At the r²SCAN level, YCo2Ga3 (P6/mmm) shows a reflectivity at 450 nm of 43 %, a reflectivity at 550 nm of 46 %, a reflectivity at 633 nm of 54 % and a reflectivity at 650 nm of 55 %.
According to r²SCAN, orthorhombic Ca4PtAu3 (Pmm2, #25) has a reflectivity at 450 nm of 45 %, a reflectivity at 550 nm of 44 %, a reflectivity at 633 nm of 42 % and a reflectivity at 650 nm of 42 %.
At the r²SCAN level, BaAu3Al (Immm) shows a reflectivity at 450 nm of 46 %, a reflectivity at 550 nm of 56 %, a reflectivity at 633 nm of 58 % and a reflectivity at 650 nm of 59 %.
At the r²SCAN level, trigonal Mg2Ir3Sn (P-3m1, #164) shows a reflectivity at 450 nm of 49 %, a reflectivity at 550 nm of 51 %, a reflectivity at 633 nm of 52 % and a reflectivity at 650 nm of 52 %.
According to r²SCAN, Rh4CuGa3 (R-3m) has a reflectivity at 450 nm of 51 %, a reflectivity at 550 nm of 49 %, a reflectivity at 633 nm of 49 % and a reflectivity at 650 nm of 51 %.
At the r²SCAN level, tetragonal Ti4TaCo5 (P4/mmm, #123) shows a reflectivity at 450 nm of 53 %, a reflectivity at 550 nm of 48 %, a reflectivity at 633 nm of 47 % and a reflectivity at 650 nm of 47 %.
At the r²SCAN level, orthorhombic CaIrPt (Imma, #74) shows a reflectivity at 450 nm of 64 %, a reflectivity at 550 nm of 63 %, a reflectivity at 633 nm of 69 % and a reflectivity at 650 nm of 69 %.
According to r²SCAN, V2Rh3Pd (Cmmm) has a reflectivity at 450 nm of 69 %, a reflectivity at 550 nm of 69 %, a reflectivity at 633 nm of 71 % and a reflectivity at 650 nm of 71 %.